First-principles data

Crystal & System & Method & Remark & Result \\
\hline
TiN (100), bare & reaction [C6H6N]* + Ru(chd)(CO)3 → [C6H6N]Ru(chd)(CO)2* + CO (Ru(chd)(CO)3 = tricarbonyl(1,3-cyclohexadiene)ruthenium) at a full inhibitor layer of aniline (bound by aniline → C6H6N* + ½ H2; 4.5 per nm²), less one molecule per cell,, 1.78 nm² cell, gas at 10 Pa & transition-state theory on r2SCAN+rVV10 & not checked against measurements; a spectator ligand has slipped on or left its metal; an unconfirmed saddle; the separated products may be too high; with estimated vibrations & log10 of the net rate per site in s⁻¹ at 150 °C, ignoring competing reactions -22.4; log10 of the net rate per site in s⁻¹ at 250 °C, ignoring competing reactions -18.5; log10 of the net rate per site in s⁻¹ at 350 °C, ignoring competing reactions -15.8 \\
wurtzite CoO(0001) with 5.7 bridging OH per nm² (a model of native cobalt oxide) & reaction Si(nPr)(OMe)3 → Si(nPr)(OMe)2* + OMe* (Si(nPr)(OMe)3 = trimethoxy(propyl)silane), 1.40 nm² cell, gas at 10 Pa & transition-state theory on optB88-vdW//r2SCAN+rVV10 & r2SCAN+rVV10 missed its lab check on sticking probabilities; a higher saddle may lie on the way; a lower path may exist; includes a rearrangement of the surface; the product can fall back, so it assumes a further step that takes 1 s; this method nearly closes the oxide's gap; with estimated vibrations & log10 of the net rate per site in s⁻¹ at 150 °C, ignoring competing reactions 2.8; log10 of the net rate per site in s⁻¹ at 250 °C, ignoring competing reactions 1.1; log10 of the net rate per site in s⁻¹ at 350 °C, ignoring competing reactions -1.6; log10 of the net rate per site in s⁻¹ at 450 °C, ignoring competing reactions -3.9 \\
amorphous HfO₂ with 6.7 OH/nm² & reaction O-H* + HfI4 → O-HfI3* + HI at a full inhibitor layer of (dimethylamino)trimethylsilane (bound by SiMe3(NMe2) + H* → SiC3H9* + C2H7N; 2.5 per nm²), 1.19 nm² cell, gas at 10 Pa & transition-state theory on optB88-vdW//r2SCAN+rVV10 & not checked against measurements; one patch of a glass that a learned potential made; with estimated vibrations & log10 of the net rate per site in s⁻¹ at 150 °C, ignoring competing reactions -7.1; log10 of the net rate per site in s⁻¹ at 250 °C, ignoring competing reactions -6.1; log10 of the net rate per site in s⁻¹ at 350 °C, ignoring competing reactions -5.4 \\
bare W(110) surface & reaction [C4H7O]* + Mo(cht)(CO)3 → [C4H7O]Mo(cht)(CO)2* + CO (Mo(cht)(CO)3 = tricarbonyl(cycloheptatriene)molybdenum) at a full inhibitor layer of butanal (bound by butanal → C4H7O* + ½ H2; 4.0 per nm²), 1.48 nm² cell, gas at 10 Pa & transition-state theory on r2SCAN+rVV10 & not checked against measurements; a spectator ligand has slipped on or left its metal; an unconfirmed saddle; the separated products may be too high; the top may be a constrained point on the way into the layer; with estimated vibrations & log10 of the net rate per site in s⁻¹ at 150 °C, ignoring competing reactions -21.5; log10 of the net rate per site in s⁻¹ at 250 °C, ignoring competing reactions -18.3; log10 of the net rate per site in s⁻¹ at 350 °C, ignoring competing reactions -16.1 \\